Calculated properties

Si0.5Ge0.5(100)-(2×1), with one H on each dimer atom, C atom (in C2H5; bonded to 2 H and C, and to Si of the surface) of reacted ZnEt2 (split into C2H5Zn (on Ge) and C2H5 (on Si)), coverage 0.82 per nm² by r2SCAN+rVV10 (remark: one random arrangement of the alloy; other products may be lower) => C–H bond length 1.10 Å, C–C bond length 1.53 Å, adsorbate–surface C–Si bond length 1.89 Å, vertical distance above the highest heavy atom of the adsorbate-free surface 1.7 Å
bare GaN(10-10) surface, C atom (bonded to H and 2 C; one of 5 alike) of intact adsorbed aniline, coverage 1.01 × 10¹⁴ cm⁻² by r2SCAN+rVV10 => C–H bond length 1.08 Å, C–C bond length 1.39 Å, vertical distance above the highest heavy atom of the adsorbate-free surface 3.0 Å
clean (0001) surface of ruthenium, C atom (in C2H6N; bonded to 3 H and N; one of 2 alike) of the adsorbed product of the step SiMe3* → SiMe2* + Me* (earlier: SiMe3(NMe2) dissociates at its bond to NMe2), coverage 0.99 × 10¹⁴ cm⁻² by r2SCAN+rVV10 (remark: the product may have lower forms) => C–H bond length 1.10 Å, C–N bond length 1.46 Å, vertical distance above the highest heavy atom of the adsorbate-free surface 2.7 Å
dried amorphous SiO₂ surface with strained, exposed Si and a free OH density of 1.4 nm⁻², C atom (bonded to 3 H and C) of intact adsorbed acetic acid, coverage 0.69 × 10¹⁴ cm⁻² by r2SCAN+rVV10 (remark: one small patch, and a learned potential made the glass; the surface is metastable, as it has a lower form; at best metastable, as a reacted form is lower) => C–H bond length 1.09 Å, C–C bond length 1.48 Å, vertical distance above the highest heavy atom of the adsorbate-free surface 1.9 Å
clean (111) surface of copper, C atom (in C2H6N; bonded to 3 H and N; one of 2 alike) of the adsorbed product of the step SiMe3* → SiMe2* + Me* (earlier: SiMe3(NMe2) dissociates at its bond to NMe2), coverage 1.14 × 10¹⁴ cm⁻² by r2SCAN+rVV10 (remark: the product may have lower forms) => C–H bond length 1.10 Å, C–N bond length 1.46 Å, vertical distance above the highest heavy atom of the adsorbate-free surface 2.6 Å
gaseous bis(acetylacetonato)nickel (Ni(acac)2), C atom (bonded to H and 2 C; one of 2 alike), gas phase, single molecule by r2SCAN+rVV10 => C–H bond length 1.08 Å, C–C bond length 1.39 Å
gaseous benzenethiol (PhSH), C atom (bonded to H and 2 C; C-C 1.39 Å; the higher in binding energy of 2 such; one of 2 alike), gas phase, single molecule by r2SCAN+rVV10 => C–H bond length 1.08 Å
gaseous trihydrido(trimethylamine)aluminium (AlH3(NMe3)), C atom (bonded to 3 H and N; one of 3 alike), gas phase, single molecule by r2SCAN+rVV10 => C–H bond length 1.09 Å, C–N bond length 1.48 Å
(2×2)-O_fcc/Ir(111) at θ_O = 0.25, C atom (in CH3; bonded to 3 H, and to Ir of the surface) of reacted ZnMe2 (split into CH3Zn (on Ir) and CH3 (on Ir)), coverage 0.98 × 10¹⁴ cm⁻² by r2SCAN+rVV10 (remark: other products may be lower) => C–H bond length 1.09 Å, adsorbate–surface C–Ir bond length 2.11 Å, vertical distance above the highest heavy atom of the adsorbate-free surface 1.0 Å
clean (110) surface of tungsten, C atom (bonded to H, 2 C and Ru; C-C 1.42 to 1.47 Å, C-Ru 2.17 Å) of intact adsorbed Ru(EtCp)2, coverage 0.88 × 10¹⁴ cm⁻² by r2SCAN+rVV10 (remark: partly dissociated, with a bond stretched by over 18%) => C–H bond length 1.08 Å, vertical distance above the highest heavy atom of the adsorbate-free surface 3.4 Å
silicon (100) surface in the 2×1 reconstruction with one chlorine atom bonded to each dimer atom, C atom (in C4H10Al; bonded to 3 H and C; one of 2 alike) of reacted AlEt3 (split into C4H10AlCl (with Cl from the slab, with no bond to the surface) and C2H5 (on Si)), coverage 0.85 × 10¹⁴ cm⁻² by r2SCAN+rVV10 (remark: other products may be lower) => C–H bond length 1.09 Å, C–C bond length 1.53 Å, vertical distance above the highest heavy atom of the adsorbate-free surface 3.3 Å
Mo(110)-(2×1) with 0.5 ML of O in threefold hollow sites, C atom (bonded to H, O and 2 C) of intact adsorbed iPrOH, coverage 0.89 × 10¹⁴ cm⁻² by r2SCAN+rVV10 => C–H bond length 1.09 Å, C–O bond length 1.49 Å, C–C bond length 1.51 Å, vertical distance above the highest heavy atom of the adsorbate-free surface 2.1 Å
bare monoclinic HfO2(-111), C atom (bonded to H and 2 C; one of 5 alike) of intact adsorbed aniline, coverage 0.76 per nm² by r2SCAN+rVV10 => C–H bond length 1.08 Å, shortest C–C bond length 1.39 Å, longest C–C bond 1.40 Å, vertical distance above the highest heavy atom of the adsorbate-free surface 1.7 Å
bare TiN(100) surface, C atom (bonded to 3 H and S) of intact adsorbed MeSH, coverage 0.86 × 10¹⁴ cm⁻² by r2SCAN+rVV10 => C–H bond length 1.09 Å, C–S bond length 1.81 Å, vertical distance above the highest heavy atom of the adsorbate-free surface 3.1 Å
gaseous dichlorodimethylsilane (SiMe2Cl2), C atom (bonded to 3 H and Si; one of 2 alike), gas phase, single molecule by r2SCAN+rVV10 => C–H bond length 1.09 Å, C–Si bond length 1.85 Å
β-Si₃N₄(0001) surface with 6.0 NH₂ and 6.0 NH groups per nm², C atom (in C3H9HfO3; bonded to 3 H and O; one of 3 alike) of the adsorbed product of the step N-H* + Hf(OMe)4 → N-Hf(OMe)3* + MeOH, coverage 0.67 × 10¹⁴ cm⁻² by r2SCAN+rVV10 (remark: the product may have lower forms) => C–H bond length 1.10 Å, C–O bond length 1.39 Å, vertical distance above the highest heavy atom of the adsorbate-free surface 3.5 Å
clean (0001) surface of cobalt, C atom (in C4H4S; bonded to H and 2 C, and to Co of the surface; C-C 1.43 to 1.45 Å, C-surface Co 2.30 Å) of reacted thiophene (rearranged), coverage 1.19 × 10¹⁴ cm⁻² by r2SCAN+rVV10 (remark: other products may be lower) => C–H bond length 1.09 Å, vertical distance above the highest heavy atom of the adsorbate-free surface 2.0 Å
gaseous methoxo(methyl)bis(methylcyclopentadienyl)zirconium (Zr(MeCp)2Me(OMe)), C atom (bonded to 3 H and O), gas phase, single molecule by r2SCAN+rVV10 => C–H bond length 1.10 Å, C–O bond length 1.39 Å
hydroxylated alpha-phase Al₂O₃ (0001) with 15.3 × 10¹⁴ bridging OH groups per cm², C atom (bonded to 3 H and Al; one of 2 alike) of intact adsorbed AlMe2Cl, coverage 0.73 × 10¹⁴ cm⁻² by r2SCAN+rVV10 => C–H bond length 1.10 Å, C–Al bond length 1.97 Å, vertical distance above the highest heavy atom of the adsorbate-free surface 2.7 Å
clean NiSi(010) surface (indexed in Pnma with b as the shortest axis), C atom (in CH3; bonded to 3 H, and to Si of the surface) of reacted AlMeCl2 (split into AlCl2 (on Ni and Si) and CH3 (on Si)), coverage 0.89 × 10¹⁴ cm⁻² by r2SCAN+rVV10 (remark: the thin slab distorts; the surface is metastable, as it has a lower form; other products may be lower) => C–H bond length 1.09 Å, adsorbate–surface C–Si bond length 1.89 Å, vertical distance above the highest heavy atom of the adsorbate-free surface 1.9 Å
gaseous trimethoxy(methyl)silane (SiMe(OMe)3), C atom (bonded to 3 H and Si), isolated molecule by r2SCAN+rVV10 => C–H bond length 1.09 Å, C–Si bond length 1.85 Å
gaseous ethanethiol (EtSH), C atom (bonded to 2 H, C and S), gas phase, single molecule by r2SCAN+rVV10 => C–H bond length 1.09 Å, C–C bond length 1.52 Å, C–S bond length 1.82 Å
bare Rh(111), C atom (bonded to H and 2 C, and to Rh of the surface; C-C 1.47 to 1.50 Å, C-surface Rh 2.09 Å) of intact adsorbed Ru(EtCp)2, coverage 1.01 per nm² by r2SCAN+rVV10 (remark: partly dissociated, with a bond stretched by over 18%) => C–H bond length 1.09 Å, vertical distance above the highest heavy atom of the adsorbate-free surface 2.1 Å
hydroxylated (-111) surface of monoclinic ZrO₂ with 4.5 bridging OH groups per nm², C atom (bonded to 3 H and C; one of 2 alike) of intact adsorbed acetylacetone (enol), coverage 0.75 × 10¹⁴ cm⁻² by r2SCAN+rVV10 (remark: at best metastable, as a reacted form is lower; a bond of the surface opens) => C–H bond length 1.09 Å, C–C bond length 1.52 Å, vertical distance above the highest heavy atom of the adsorbate-free surface 2.4 Å